ordered Ge0.375Si0.625 (space group Amm2, orthorhombic) (under uniaxial strain of -2.4% in the [010] direction) was studied in LDA, where its lowest zone-center optical phonon frequency (negative if imaginary) equals 71.87 1/cm. Within r2SCAN+SOC, Cs2InYBr6 (space group Fm-3m, cubic) is found to have an average volume per atom of 41.5 Å^3/atom.